Calculated properties

Formula  Case  Theory  Remark  Alloy formation energy referenced to the corresponding BiVC₂ and PVC₂ sheets [meV per atom]
Bi₂PV₃C₆  two-dimensional (2D) nanosheet  HSEsol  doubtful: it includes the strain energy of another functional's geometry  -81.50